monoclinic Sn3Ge7Si2 in Cm, neutral tin vacancy (site 2 of 3), pure-element reservoirs, 36-atom supercell by MS0 (remark: doubtful: it includes the strain energy of another functional's geometry) → energy of formation 2.7 eV
MgSn2O3 in Pmm2, sheet, 2 layers by HSE06+D3 → computed smallest direct gap 2.231 eV
orthorhombic dicalcium aluminate (Ca2Al2O5) in Ima2, palladium-on-calcium substitution, 1/8 substitution by TASK → net spin magnetization integrated over the cell 1.996 μB, maximum site-projected spin moment 1.352 μB
orthorhombic ordered In0.2Ga0.2Al0.6P in Imm2 by MACE-MPA-0+D3(BJ) (machine-learned potential) → cell volume per atom 21 A^3/atom
BaSr3S4 in P4/mmm, neutral Sr vacancy (site 2 of 2), 32-atom cell by optPBE-vdW (remark: doubtful: the moment doesn't fit the electron count, so bands are partly filled on this k-mesh) → net spin magnetization integrated over the cell 1.499 μB, maximum site-projected spin moment 0.134 μB
monoclinic ordered In0.5GaAl0.5Se3(110) slab in C2/c, slab thickness = 8.4 Å by DFT-LDA → ionization potential 5.8 eV
trigonal ordered PtSe1.2Te0.8 in P-3m1, gallium-on-platinum substitution (next to 3 Se and 3 Te), 1/20 substitution by TM → electronic DOS in a window of about ±0.4 eV centered on the Fermi energy 0.317 states/eV per atom
monoclinic Sr2GeNAs(010) slab in P21/m, slab thickness = 3.9 Å by HSE06 hybrid DFT → ionization potential 3.9 eV